* reaction Pt(CH3)2(CO)2(g) + H2(g) → Pt(s) + 2 CO(g) + 2 CH4(g): RPBE//rev-vdW-DF2 (remark: this method missed its lab check, putting depositions too far uphill) ΔE_rxn (electronic) -0.70 eV, free energy of reaction, ΔG_r, at 200 °C and a partial pressure of 1 bar for each gas -1.84 eV, free energy of reaction, ΔG_r, at 300 °C and a partial pressure of 1 bar for each gas -2.09 eV, free energy of reaction, ΔG_r, at 400 °C and a partial pressure of 1 bar for each gas -2.32 eV
* baddeleyite-type hafnium(IV) oxide, pair made of a Ca dopant on a Hf site and a S dopant on an O site (Ca(Hf)–S(O)), q = -1, S = 1/2, 3-fold coordinated O site with a mean Hf–O distance of 2.08 Å, approximate C1 symmetry: HSE06 (remark: this charge is never the stable one) total spin population on the Ca atoms 0.02 electrons, total spin population on the Hf atoms 0.00 electrons, total spin population on the O atoms 0.40 electrons, total spin population on the S atoms 0.58 electrons
* θ-Al2O3 [C2/m], F on O's site next to Mg on Al's site, charge -1, spin 1/2, on the O site with 3 Al at a mean 1.83 Å and the Al site with 6 O at a mean 1.93 Å, about C1 symmetry, nucleus: F with 2 Al at 1.85 to 1.89 Å and 1 Mg at 2.14 Å, part of the defect, 1.89 Å from the atom with the most spin: r2SCAN on HSE06 geometries (remark: this charge is never the stable one) net spin within the atom's Voronoi cell 0.080 electrons
* VSi2 [P6222], S migration by the interstitial mechanism, on the way S takes a site of Si and pushes that atom out, at the highest saddle for diffusion in three dimensions, S next to 2 V and 3 Si: r2SCAN net Bader charge of sulfur -1.68 e, Bader atomic volume of sulfur 15.4 Å^3
* reaction Al(CH3CH(CH2)CH3)2Cl* → Al(CH3CH(CH2)CH3)Cl* + CH3CH(CH2)CH3* on Al-terminated D023-ZrAl3(110): rev-vdW-DF2 (remark: this method missed its lab check; no saddle, as the path falls straight to the products; the top lies below the separated reactants or products) barrier along the proposed path, relative to the adsorbed reactant -0.06 eV, maximum energy along the proposed reaction path, relative to the gas-phase reactant -1.71 eV
* lateral Ti transport along the coincidence interface of the (111) face of Rh with the Si-terminated (111) face of 3C-SiC, domain-matched at 4:3 surface unit cells, 30° twist, SiC carrying strains of 0.7% and 0.7%: r2SCAN (remark: this method missed its lab check; an idealized interface) ΔE for moving the solute from its most stable bulk Rh site to the segregation site (negative = downhill) -0.11 eV
* (CH3)2NNH2* → N(CH3)2* + NH2* on NH-precovered Ru(0001) (9.8 NH/nm²), supercell area of 1.02 nm²: harmonic transition-state theory on RPBE//rev-vdW-DF2 (remark: the layer rearranges into a higher form than its reference, and a lower one may exist; may be too fast, as any rise to the separated fragments isn't counted) log10 of the forward rate constant in s⁻¹ at 200 °C -7.2, log10 of the forward rate constant in s⁻¹ at 300 °C -4.1, log10 of the forward rate constant in s⁻¹ at 400 °C -1.9
* zero-bias junction of w-Al0.67Sc0.33N(0001) with Ti-terminated TiN(111) on both sides, 8 cation planes thick, ordered alloy with zigzag chains of the rarer cation, rock-salt TiN strained to fit the film, single domain, with Y in place of all the outermost cations at its top interface, polarized away from the top interface: RPBE on r2SCAN+rVV10 geometries (remark: not checked against measurements; the electrode is strained by up to 5.6%; carriers spilled into the film in r2SCAN+rVV10, so barriers and fields reflect a pinned band edge, not the interface) normal component of the electric field within the film (negative if directed against the polarisation) 13.8 MV/cm
* a shorted capacitor of wurtzite Al0.67Sc0.33N (0001) between Mo(110) electrodes, 8 cation planes thick, ordered alloy with zigzag chains of the rarer cation, bcc Mo strained to fit the film, single domain, with 1/3 F added for each outermost cation at its top interface, polarized toward the top interface: r2SCAN+rVV10 (remark: not checked against measurements) zero-field surface-normal polarization of the local structure at mid-thickness (layered hexagonal P6₃/mmc phase taken as P = 0) 108.3 μC/cm2, electric displacement at the centre of the film 109.3 μC/cm2, mid-film strain along the film normal, referenced to bulk with identical in-plane lattice constants 0.4 %, mean out-of-plane polar cation–anion off-centring in the bulk material 0.50 Å
* polar Pca2₁ ZrO2 with cation-site fractions of 6.25% Ba and 12.5% Ta, zero external stress, random alloy modelled by one Zr26Ta4Ba2O64 SQS: HSE06 on r2SCAN+rVV10 geometries (remark: not checked against measurements) calculated band-gap energy (counting any defect levels) 4.60 eV
* an S vacancy with added 2 H near the interface of amorphous HfO2 on monolayer WS2, 1.5 Å into the monolayer WS2 from interface 1: HSE06+D3(BJ) (remark: one site in one model; the passivant doesn't stay bonded at the defect; its depth differs with its charge; this method missed its lab check) trap energy above the valence band of 1L WS2, +2/+1 transition 1.31 eV, trap energy above the valence band of 1L WS2, +1/0 transition 1.55 eV
* intact Ge–Ge bond close to the GeO2/Ge(001) interface, 0.8 Å into the Ge from interface 2, at a site bonded to 3 Ge + 1 O: HSE06 (remark: one site in one model) net spin magnetic moment in charge state 0 0.00 μB, shortest distance across the site, Ge-Ge (charge state 0) 2.43 Å
* amorphous mixed oxide of indium, gallium and zinc in the atomic proportions 3:1:2, In atom (bonded to 5 O; to 6 O without the defect; 2.09 Å from the defect) at an O vacancy with one H 2.8 Å away (charge -1; as H on metal; the missing O was bonded to 2 In, 1 Ga and 1 Zn; the metals nearest to the vacant site are In at 1.5 Å, In at 2.1 Å, Zn at 2.2 Å, Ga at 2.2 Å and Ga at 3.4 Å): r2SCAN (remark: such values missed their lab check, which had only other elements; a learned potential made the glass; metals trap two of the electrons, and in HSE06 such forms are almost never as stable as charge +1) ¹¹⁵In nuclear quadrupole coupling constant (C_Q) 170 MHz, η_Q 0.82
* an intermediate of the gas-phase ligand exchange Ti(N(CH3)2)2Cl2 + AlH3 → TiH(N(CH3)2)2Cl + AlH2Cl, singlet, with both the old and the new bonds: ωB97X-D3(BJ) S − ΣS(free reactants) at 298 K, 1 bar -163.1 J/(mol K), Ti–Al bond length (additional bond between the reactants) 2.95 Å, order of the additional titanium-aluminum bond between the two reacting species from Mayer analysis 0.20, Hirshfeld fragment charge (first reactant) 0.11 e
* the reaction cyclo[CCCCHCHCH]* → CCHCHCHCC* on Rh(100): harmonic transition-state theory on optB88-vdW//rev-vdW-DF2 (remark: the same calculation in rev-vdW-DF2 missed its lab check on barriers) log10 of the forward rate constant in s⁻¹ at 200 °C 5.2, log10 of the forward rate constant in s⁻¹ at 300 °C 6.6, log10 of the forward rate constant in s⁻¹ at 400 °C 7.6, log10(k_−1/s⁻¹), reverse step, T = 300 °C -5.7
* a-InGaZnO4 (low density, 4.75 g/cc), O atom (neighbours Ga at 1.81 Å (which has 4 O), Zn at 1.84 Å (3 O), Zn at 1.91 Å (4 O)), pristine, quenched model 7, 1 eV broadening, energies calibrated against the measured ZnO peak: r2SCAN with half a core hole (remark: such values missed their lab check; a learned potential made the glass) rising-edge energy at 0.25 Mb in the O K-edge absorption spectrum 532.73 eV, centroid energy of the O K-edge absorption spectrum between 528 and 548 eV 539.11 eV, position of the 1st of 2 absorption peaks at the O K edge 537.1 eV, photon energy of O K-edge absorption peak 2 of 2 542.7 eV
* indium on the phosphorus site near the Al2O3/indium-terminated InP(001) interface, 4.7 Å into the InP from interface 2, the lower cation-terminated (001) face of InP against Al2O3, at a site bonded to 4 In, Fermi level at the VBM of InP, against tetragonal In and black P: r2SCAN (remark: one site in one model; includes a wider rearrangement of the stack; not converged with the cell's size; not checked against measurements) E_form(q = +4) 1.87 eV, E_form(q = +3) 1.90 eV
* ordered Hf0.5Zr0.5O2 [Pc, #7], pair made of a Si dopant on a Hf site and a H interstitial (Si(Hf)–H(i)), polar orthorhombic phase, Hf and Zr in alternate (001) planes, charge 0, spin 1/2, about C1 symmetry, nucleus: Si with 3 O at 1.64 to 1.66 Å, part of the defect and with the most spin: r2SCAN on HSE06 geometries (remark: this charge is never the stable one) net spin within the atom's Voronoi cell 0.388 electrons
* w-aluminium nitride, C dopant on an Al site (C(Al)), spin state with total moment 0 μB for defect charge -1 and 1 μB for defect charge -2, metastable form of the defect at charge -1: DD-r2SCAN (remark: it has rearranged away from the named sites; one charge is never the lowest (negative U); such values missed their lab check) vertical defect-to-conduction-band transition energy, initial charge -2 2.88 eV, vertical emission energy for radiative hole capture at charge state -2 3.77 eV
* 2H-tungsten(IV) selenide, pair made of a P dopant on a Se site and a Re dopant on a W site (P(Se)–Re(W)), 2H polytype, at the measured lattice, charge 0, Cs symmetry, local vibrational mode: the highest of 3: r2SCAN harmonic frequency 387 cm-1
* amorphous mixed oxide of indium, gallium and zinc in the atomic proportions 1:3:6, O atom (bonded to 1 In and 3 Zn; 2.70 Å from the defect) at an O vacancy (charge 0; the missing O was bonded to 1 Ga and 3 Zn; nearest metals Zn at 1.5 Å, Ga at 2.2 Å, Zn at 2.4 Å, Zn at 2.6 Å and Ga at 3.1 Å): HSE06 on r2SCAN geometries (remark: such values missed their lab check; a learned potential made the glass; it may ionize in a larger cell) ¹⁷O C_Q -4.65 MHz
* pre-reaction complex of the gas-phase ligand exchange TaH3Br2 + BH3 → TaH4Br + BH2Br, spin multiplicity 1: PBE0-D3(BJ)//ωB97X-D3(BJ) (remark: not checked against measurements) enthalpy at 298 K with respect to the infinitely separated reactants -222.0 kJ/mol
* elementary step CH3CNCH3* → CH3CNCH2* + H* at the Co/Si-terminated (110) surface of CoSi2: RPBE//rev-vdW-DF2 reaction barrier measured from the adsorbed reactant 1.31 eV
* zinc-blende gallium monophosphide [F-43m, #216], pair made of a N dopant on a P site and a H interstitial (N(P)–H(i)), charge 0, spin 1/2, about C3v symmetry, nucleus: P with 4 Ga at 2.35 to 2.36 Å, 5.81 Å from the atom with the most spin, mean of 3 alike: HSE06 (remark: the isotropic part lacks core polarization) ³¹P isotropic hyperfine interaction a_iso 55.8 MHz, b(³¹P) (A∥ = a + 2b) 5.77 MHz